## cobalt nickel selenide CoNi3Se4 (P-43m, cubic)
DFT (LDA) results
longitudinal speed of sound in a polycrystal: 3.487 km/s
transverse speed of sound in a polycrystal: 1.822 km/s
elastic Debye temperature: 236.4 K

## intermetallic Zr3Ga3Al2 (Pmmm, orthorhombic)
DFT-HSE06 results
elastic Debye temperature: 437.6 K

## CaB6 (Pm-3m)
DFT-r2SCAN results
shear modulus (Hill average): 92.86 GPa
Young's modulus (Hill average): 232.2 GPa
elastic constant C11: 450.8 GPa
elastic constant C12: 7.22 GPa
elastic constant C44: 47.09 GPa
Poisson's ratio (Hill average): 0.250
observed: Young's modulus = 451 GPa (298 K)

## intermetallic AuCu2Mg (I-4m2, tetragonal)
DFT-r2SCAN results
density of states within about 0.2 eV of the Fermi level: 0.290 states/eV per atom
mean Fermi velocity: 11.27 10⁵ m/s

## Ca2ZrO4 (I4/mmm)
vdW-DF results
energy of formation: -3.46 eV/atom

## PuRh3 (Pm-3m)
rVV10 results
density of states within about 0.2 eV of the Fermi level: 3.981 states/eV per atom
mean Fermi velocity: 1.142 10⁵ m/s

## intermetallic Zr4NiGa (P4/mcc, tetragonal), under an applied pressure of 9 GPa
WC results
density of states within about 0.4 eV of the Fermi level: 1.169 states/eV per atom

## NbMoWSSe5 (Cm, monoclinic), under biaxial strain of +3.6% in the (001) plane, other dimensions fixed
GFN1-xTB (tight binding) results
remark: doubtful: the average over energy may be far from the value at the Fermi level itself, and can even change the other way
density of states within about 0.2 eV of the Fermi level: 0.664 states/eV per atom

## titanium molybdenum tantalum silicide TiMo2TaSi4 (Pmm2, orthorhombic)
DFT-PBEsol results
volume: 14.7 Å³/atom

## Sn2Cd4Se3Te3 (Cm, monoclinic)
DFT-HSE06 results
mean electron mass: 0.36 m_e

## calcium iridium iron phosphide CaIrFeP2 (I-4m2, tetragonal)
DFT-HSE06 results
remark: doubtful: it includes the strain energy of another functional's geometry
energy of formation: -0.66 eV/atom

## ScIrCoGe (F-43m)
DFT-PBEsol results
volume: 14.0 Å³/atom

## niobium indium oxide Nb2InO6 (C2/m, monoclinic), under an applied pressure of 8 GPa
SevenNet-0 (machine-learned potential) results
volume: 12.7 Å³/atom

## intermetallic MnFe2Zn (P4/mmm, tetragonal)
SevenNet-0 (machine-learned potential) results
elastic Debye temperature: 414.5 K

## intermetallic Ni2Mn (P-3m1, trigonal)
MACE-MPA-0 (machine-learned potential) results
remark: not the ground state
elastic constant C11: 282.1 GPa
elastic constant C12: 137.7 GPa
elastic constant C13: 65.69 GPa
elastic constant C33: 262.6 GPa
elastic constant C44: 41.14 GPa

## AgGa3AsPSe2 (P2, monoclinic), P2 ordering
PET-OMAD-S (machine-learned potential) results
shear modulus (Hill average): 28.06 GPa
Young's modulus (Hill average): 73.34 GPa
highest zone-centre vibration of the computed cell: 358.7 cm⁻¹
energy relative to the Pmm2 order: -1.870 meV/atom
Poisson's ratio (Hill average): 0.307
longitudinal speed of sound in a polycrystal: 4.363 km/s